Calculated properties

r2SCAN+rVV10 gives Sr5SiSb2 in Pnma a shear modulus G of 21.2 GPa, an elastic modulus (E) of 51.7 GPa, a Poisson coefficient of 0.22, a density of 4.15 g/cm^3, a bulk modulus of elasticity of 28.9 GPa and a universal anisotropic index of 0.44.
r²SCAN gives Ca2AuAs2 in C2/m an interband part of Im ε(ω) at a photon energy of 3 eV of 13 and an interband part of Im ε(ω) at a photon energy of 5 eV of 6.7.
r²SCAN gives Mg2Ni2Al in C2/c an energy width ΔE of the hyperbolic window of 0.00 eV and a mean imaginary part of the interband dielectric function from 800 to 2500 nm of 49.
r²SCAN gives Y2NiZn16 in R3m an absorption cross section per particle volume (C_abs/V) for a small sphere immersed in water, 400 to 700 nm of 12 μm²/μm³ and an absorption cross section per particle volume (C_abs/V) for a small sphere immersed in water, 700 to 1350 nm of 4.7 μm²/μm³.
r²SCAN predicts that MgTiPd2Sb2 in I-42d has a formation energy per atom of -0.72 eV/atom.
HSE predicts that TlYCu2F8 in I422 has a max abs(m) in Cu atomic spheres of 0.82 μB.
r²SCAN predicts that Ca4Pd in I41/amd has a mean imaginary part of the interband dielectric function from 800 to 2500 nm of 33.
r²SCAN gives Ca2AuIn8 in P4/mmm a DOS(E_F) (with SOC) of 0.42 per eV per atom.
r2SCAN with spin–orbit coupling gives Pb(NH3)2F2 in C2/m a r2SCAN E_g w/ SOC of 3.21 eV.
r2SCAN+rVV10 predicts that FePd2O6 in P-31m has a nearest-neighbour Fe–O distance of 1.95 angstrom and a nearest-neighbour Pd–O distance of 2.00 angstrom.
r2SCAN+rVV10 predicts that C4H16Br3CeO4 in P-1 has a saturation magnetization of 0.035 T.
r²SCAN gives ZrNbAlC in P63mc a nearest-neighbour Nb–C distance of 2.20 angstrom, a nearest-neighbour Zr–C distance of 2.28 angstrom and a nearest-neighbour Nb–Al distance of 2.89 angstrom.